First-principles data

BeAl2C2 (beryllium aluminum carbide) [R3m], (11-20)-oriented surface / r²SCAN / surface energy per unit area: 1.99 J m-2
intermetallic Au2CuAl [Pmm2], (011)-oriented surface / GGA-PBEsol / surface energy per unit area: 1.09 J m-2
AcSnGe [Cmmm], (111) surface / r²SCAN / surface energy per unit area: 0.65 J m-2
MoIn26SnP26 [F-43m], (110) surface / r2SCAN+rVV10 / surface energy per unit area: 0.69 J m-2
zirconium monogermanide [Fm-3m], (100)-oriented surface / r²SCAN / surface energy per unit area: 0.99 J m-2
AcRu2Ge2 (actinium ruthenium germanide) [Fddd], (110)-oriented surface / r²SCAN / surface energy per unit area: 1.34 J m-2
Ni2Ge2P [P21/m], (100)-oriented surface, no spin / GGA-PBEsol / surface energy per unit area: 0.88 J m-2
Tm3Rh2Ge2 (thulium rhodium germanide) [Pbcm], (111)-oriented surface / r²SCAN / surface energy per unit area: 1.40 J m-2